Within WC, AgGa<sub>2</sub>AsSeS in C222<sub>1</sub> (remark: doubtful: it includes the strain energy of another functional's geometry) is found to have an enthalpy of mixing ΔH<sub>mix</sub> from the I-4m2 end members AgGa<sub>2</sub>AsSe<sub>2</sub> and AgGa<sub>2</sub>AsS<sub>2</sub> of -1.755 meV atom⁻¹.